First-principles data

Q: What does AFQMC on cohesion (against r2SCAN) give for Ba2YNbO6 (space group Fm-3m)?
A: The ΔE_coh (AFQMC − DFT) is 0.06 eV/atom.

Task: estimate the AFQMC on cohesion (against r2SCAN) result for Ba3In2O5F2 (space group I4/mmm).
Answer: ΔE_coh (AFQMC − DFT) -0.07 eV/atom

Q: What does AFQMC on cohesion (against r2SCAN) give for KZnP (space group P6₃/mmc, hexagonal)?
A: The ΔE_coh (AFQMC − DFT) is -0.05 eV/atom.

Task: estimate the AFQMC on cohesion (against r2SCAN+rVV10) result for Na₂CuP (space group Cmcm, orthorhombic).
Answer: ΔE_coh (AFQMC − DFT) -0.13 eV/atom

Task: estimate the AFQMC on cohesion (against r2SCAN) result for LiSrAs (space group Pnma).
Answer: ΔE_coh (AFQMC − DFT) -0.05 eV/atom

Task: estimate the AFQMC on cohesion (against r2SCAN) result for double perovskite Ba₂MgTeO₆.
Answer: ΔE_coh (AFQMC − DFT) -0.02 eV/atom

Task: estimate the AFQMC on cohesion (against r2SCAN+rVV10) result for Na₂CaI₄ (space group Cmmm, orthorhombic).
Answer: ΔE_coh (AFQMC − DFT) -0.03 eV/atom

Task: estimate the AFQMC on cohesion (against r2SCAN+rVV10) result for cubic zinc monoselenide.
Answer: ΔE_coh (AFQMC − DFT) -0.14 eV/atom

Task: estimate the AFQMC on cohesion (against r2SCAN) result for CsLiZn₃O₄ (space group Cm, monoclinic).
Answer: ΔE_coh (AFQMC − DFT) 0.01 eV/atom

Task: estimate the AFQMC on cohesion (against r2SCAN+rVV10) result for cubic potassium hexachlorotellurate(IV).
Answer: ΔE_coh (AFQMC − DFT) -0.10 eV/atom

Task: estimate the AFQMC on cohesion (against r2SCAN) result for Mg₂O(SO₄) (space group C2/m, monoclinic).
Answer: ΔE_coh (AFQMC − DFT) -0.06 eV/atom

Q: What does AFQMC on cohesion (against r2SCAN) give for K2Te (space group Fm-3m)?
A: The ΔE_coh (AFQMC − DFT) is 0.00 eV/atom.